Formula	Symmetry	System	Method	Strain energy per atom [meV atom⁻¹]	Mean in-plane normal stress in the tension-positive convention [GPa]
BN	P6̄m2, hexagonal	+3% biaxial strain in (0001), no Poisson relaxation	GFN1-xTB (tight binding)	51.20	27.45